polar orthorhombic (Pca21) HfO2 with Al on 12.5% of the cation sites and W on 6.25% of the cation sites, stress-free, one quasi-random Hf26Al4W2O64 cell, uniform polarization reversal with oxygen crossing the cation planes, through Pbcm; DFT (PBEsol) (remark: the same calculation in r2SCAN+rVV10 missed its lab check; real films switch at far lower fields); intrinsic coercive field from the path's steepest slope (forward) 17.7 MV/cm; intrinsic coercive field from the path's steepest slope (backward) 16.2 MV/cm
hydroxylated α-Al2O3(1-102), with 4.1 terminal OH and 4.1 bridging OH per nm², after replacing 5.8 OH per nm² by Cl, 1.22 nm² cell; r²SCAN+rVV10 (remark: a rebuilt layer, which a real surface needn't reach; the starting surface has a lower form); highest occupied level of the slab's upper half (relative to vacuum) -8.01 eV; lowest unoccupied level of the slab's upper half (relative to vacuum) -2.64 eV
monoclinic HfO2, Nb_Hf–Si_Hf complex, charge -1, spin 1, about C1 symmetry, nucleus: Hf with 7 O at 2.04 to 2.26 Å, 3.57 Å from the atom with the most spin; DD-PBE0 on HSE06 geometries; net spin on the atom (in its Voronoi cell) 0.004 electrons
single interstitial Zn atom in a-Nb2O5, Fermi level at mid-gap; PBEsol on r²SCAN geometries (remark: not checked against measurements; a learned potential made the glass); most stable charge state 2 e